We ran HSE on Bi replacing Si (BiSi) (9-fold site) in h-ScRuSi (1 of 9 replaced) and found that its ΔE_sub is 1.93 eV.

We ran GGA-PBEsol on Cu replacing Zn (CuZn) in Y3Zn (space group P4/mmm) (1 of 8 replaced) and found that its ΔE_sub is 0.34 eV.

When Au substituting for Hg (site 3 of 5) in CdHg5Te6 (space group P1) (1 in 10) is calculated with GGA-PBEsol, the ΔE_sub is 0.61 eV.

We ran MS0 on Cd replacing Al (CdAl) (next to 8 Al and 4 W) in Ti2WAgAl8 (space group P4mm) (1 of 16 replaced) (remark: doubtful: it includes the strain energy of another functional's geometry) and found that its ΔE_sub is 0.76 eV.

When Si replacing N (SiN) in Sr3NBi (space group Pm-3m) (1 of 7 replaced) is calculated with GGA-PBEsol, the ΔE_sub is 3.46 eV.

We ran r²SCAN on In substituting for Cu (site 2 of 2) in Cu3SbS4 (space group Pmn21) (1 in 12) and found that its ΔE_sub is -0.31 eV.

When Bi replacing Hf (BiHf) in Co2HfSi2 (space group I4/mmm) (1 of 5 replaced) is calculated with OFR2 (remark: doubtful: it includes the strain energy of another functional's geometry), the ΔE_sub is 4.52 eV.

We ran DFT-LDA on In replacing Si (InSi) in Zr3GeSi (space group C2/m) (1 of 6 replaced) (remark: doubtful: it includes the strain energy of another functional's geometry) and found that its ΔE_sub is 2.06 eV.

We ran vdW-DF-cx on Mo substituting for Ti (site 1 of 3) in Ti4CoCu3 (space group P4mm) (1 in 16) (remark: doubtful: it includes the strain energy of another functional's geometry) and found that its ΔE_sub is 0.24 eV.

We ran DFT-LDA on C replacing Ge (CGe) in pyrite-type GeN2 (1 of 16 replaced) and found that its ΔE_sub is 5.61 eV.

When an yttrium substitutional on radium in cubic SnHfSrRaO6 (space group F-43m, no. 216) (substituted fraction x = 1/4) is calculated with HSE (remark: doubtful: it includes the strain energy of another functional's geometry), the ΔE_sub is 2.54 eV.

We ran r²SCAN on Co replacing Sc (CoSc) in orthorhombic perovskite YScO3 (1 of 8 replaced) and found that its ΔE_sub is 6.69 eV.

We ran r2SCAN+rVV10 on Co replacing Fe (CoFe) in FeAsO4 (space group P-1) (1 of 10 replaced) and found that its ΔE_sub is 1.50 eV.

We ran HSE on Ga substituting for Pb in Pb2Ti3O8 (space group P-1) (1 in 4) and found that its ΔE_sub is 0.09 eV.

When Co replacing Ge (CoGe) in chalcopyrite-type ZnGeP2 (1 of 8 replaced) is calculated with MACE-MPA-0+D3(BJ) (machine-learned potential), the ΔE_sub is 0.38 eV.

When Zr replacing K (ZrK) in rhombohedral KNbO3 (space group R3m) (1 of 7 replaced) is calculated with GGA-PBEsol, the ΔE_sub is -0.36 eV.